First-principles data

Compound  System  Theory  Remark  Sb Bader charge [e]  net magnetic moment (spin) [μB]
Sb atom inserted into amorphous Si₃N₄  for q = 0, averaged over cells with only the lowest-energy site of each counted  DFT-r2SCAN  a learned potential made the glass; the guest binds to a flaw of the glass in some cells  0.62  1